First-principles data

Q: What does r²SCAN give for monoclinic potassium rhodium tin oxide (K2Rh2SnO6) [#12]?
A: The heat of formation is -1.48 eV/atom.

Q: What does r²SCAN give for monoclinic Ca3AgZn intermetallic [#11]?
A: The heat of formation is -0.23 eV/atom.